Calculated properties

ωB97M-V without VV10//ωB97X-D3(BJ) gives gaseous NbF2 (name: niobium difluoride) a dipole moment of 0.53 D.